DFT results

the aqueous cleavage of the Si-O bond of Si(OH)-O at a corner of the prism Si6O9, on the edge between its two triangles, whose other corners bear H (a cluster model of SiO2) by acid hydrolysis with H3O⁺, 3 further explicit waters, etchant at 1 mol/L, associative path
functional: PBE0-D3(BJ)/SMD//B3LYP-D4
remark: this method missed its lab check; probably too high, as the hydronium must stay beside the bond
ΔG‡ at 25 °C (maximum rise in G from the reactants or any prior minimum): 100.6 kJ mol⁻¹
lg(k/s⁻¹) per bond from Eyring theory at 25 °C and c(etchant) = 1 mol/L: -4.8

F⁻-promoted Si–Ge bond hydrolysis of the SiGe cluster model Si(GeH$_3$)(OH)$_2$-GeH$_3$ in water, microsolvated by 3 extra waters, 1 mol/L etchant, associative route, not the most favorable path found
functional: r2SCAN-D4/SMD//B3LYP-D4
remark: this method missed its lab check; ωB97M-V's barriers for Ge and SiGe are far above those from measured etch rates
ΔG‡ at 25 °C (maximum rise in G from the reactants or any prior minimum): 53.4 kJ mol⁻¹

the aqueous cleavage of the Si-N bond of Si(NH2)2F-NHSiH3 (a cluster model of silicon nitride) by HF2⁻, 4 further explicit waters, etchant at 1 mol/L, a second alternative to the lowest path found, associative path
functional: PBE0-D3(BJ)/SMD//B3LYP-D4
remark: this method missed its lab check; ωB97M-V's Si-N barriers are far below those from measured etch rates
ΔG‡ at 25 °C (maximum rise in G from the reactants or any prior minimum): 48.0 kJ mol⁻¹

breaking of the Sc-N bond in a cluster model of ScN, Sc(OH)$_2$(H$_2$O)-NHSc(OH)$_2$(H$_2$O), on reaction with HCl in the aqueous phase, route starting with metal binding of the new group, in 1 M pre-associated etchant with 3 extra explicit solvent waters
functional: ωB97M-V/SMD//B3LYP-D4
remark: this method missed its lab check; the metal has fewer neighbors than in many solids, so may react far more easily than its film; the metal may hold too few waters; ωB97M-V's barriers on metals are below measured ones; forms with a further bridge, which can be much lower, were left out
ΔG‡ at 25 °C (maximum rise in G from the reactants or any prior minimum): 66.1 kJ mol⁻¹
lg(k/s⁻¹) per bond from Eyring theory at 25 °C and c(preassociated etchant) = 1 mol/L: 1.2